Simulation summary

HSE06 gives tetragonal Ca1 N2 Th1 (space group I4₁/amd, tetragonal) a computed energy gap of 1.9 eV. HSE06 gives hexagonal calcium peroxide (space group P6₃/mmc, hexagonal) a computed energy gap of 4.1 eV. HSE06 gives orthorhombic As1 Ba3 Bi1 (space group Pnma, orthorhombic) a computed energy gap of 1.1 eV. HSE06 gives tetragonal silver bismuth telluride (space group P4/mmm, tetragonal) a computed energy gap of 0.0 eV. Experimentally, AgBiTe2 (rocksalt (B1), Fm-3m) has a band gap of 0.3 eV. r²SCAN gives orthorhombic calcium imide (space group Pnma, orthorhombic) a computed energy gap of 2.4 eV. HSE06 gives orthorhombic Ag2 S1 Te1 Tl2 (space group Pmn2₁, orthorhombic) a computed energy gap of 0.9 eV. HSE06 predicts that alpha-gallium germanium telluride has a computed energy gap of 0.9 eV. r²SCAN gives marcasite lithium superoxide a computed energy gap of 0.4 eV.